crystal & symmetry & case & method & remark & result \\
\hline
w-AlN & - & vacancy-gallium pair (V$_{\mathrm{N}}$–Ga$_{\mathrm{Al}}$), spin-polarized, total moment 0 μB at charge state +3 and 1 μB at charge state +2 & HISS & such values missed their lab check & emission width at 0 K (electron capture at charge +3) 0.55 eV \\
monoclinic HfO$_{2}$ & - & hydrogen-tin pair (H$_{\mathrm{i}}$–Sn$_{\mathrm{Hf}}$), spin magnetic moments of 1 and 0 μB in charge states 0 and -1, respectively, metastable in charge state -1 & HSE & one charge is never the lowest (negative U); the host also self-traps holes; such values missed their lab check & emission width at 0 K (hole capture at charge -1) 0.59 eV \\
4H-SiC & P63mc & Sc on Si's site next to interstitial C, on the quasi-cubic site of Si, net spin 0 μB at charge +3 and 1 μB at charge +2 & HSE & the same atoms are lower as another defect; one charge is never the lowest (negative U); an unsure charge correction; such values missed their lab check & emission width at 0 K (electron capture at charge +3) 0.46 eV \\